DFT results

formula, case, functional, remark, Si 2p binding energy shift with respect to the average in the interior of defect-free 4H-SiC [eV]
SiO2 on the polar faces of 4H-SiC, Si atom (bonded to 3 O at 1.62 to 1.64 Å and 1 C at 1.87 Å; 3.2 Å from the defect's centre; 1.2 Å into the amorphous SiO2 from the interface at the C face (000-1) of 4H-SiC) at interstitial H (charge 0; spin moment 1 μB; 0.3 Å into the amorphous SiO2 from the interface at the C face (000-1) of 4H-SiC) in a stack, r²SCAN ΔSCF on HSE06 geometries, atoms' shifts narrowly missed their lab check; one small model of the interface; the mean of any spin-split line; the frozen core made Si's shifts 12% too large in test molecules; includes this model's interface dipole, 1.88